DFT results

4H-SiC (P63mc), Mo on C's site, 4H polytype, hexagonal (h) C site, charge +2, Mo relaxed off the site, like an interstitial beside a vacancy, no free-carrier scattering, 1e20 defects/cm³ by HSE06 (partly with r2SCAN force constants) + T-matrix and Boltzmann transport (remark: the same calculation in r2SCAN missed its lab check on dopants that give free carriers; the defect's scattering is probably a little low; from a small supercell, whose images affect the defect strongly) → κ_lat perpendicular to c at 300 K 130 W/(m K), phonon thermal conductivity parallel to the c-axis at T = 300 K 120 W/(m K)